formula & symmetry & case & method & remark & ΔEf [eV/atom] \\
\hline
ZnAgScY & F-43m & - & r2SCAN & - & -0.3 \\
Cs2CeI5Br & Cm & - & HSE06 & - & -1.7 \\
Hf3Rh2PdAl3 & P-62m & - & PET-OMat-S (machine-learned potential) & - & -0.8 \\
WSnS3Se & Imm2 & - & r2SCAN & - & -0.5 \\
HgGaTeI & P3m1 & - & mBEEF & doubtful: it includes the strain energy of another functional's geometry & -0.4 \\
Ag2CuAl & P4mm & - & PET-MAD-S 1.6 (machine-learned potential) & doubtful: it relaxed to a cell whose proportions differ from the given one's by over 8% & 0.0 \\
HfSc2Mg & R-3m & - & r2SCAN & - & 0.0 \\
CuAgCo & C2/m & - & r2SCAN+rVV10 & doubtful: it includes the strain energy of another functional's geometry & 0.2 \\
Bi5SbS4Te5 & Cm & 2D slab, 1-layer slab & HSE06+D3(BJ) & doubtful: it includes the strain energy of another functional's geometry & -0.2 \\
Mg2SiGeO6 & C2/m & - & HSE06 & - & -2.4 \\
NaRuPb2O6 & P21/c & - & r2SCAN & - & -1.2 \\
ZnBeS2 & Pmn21 & - & PBEsol & - & -0.9 \\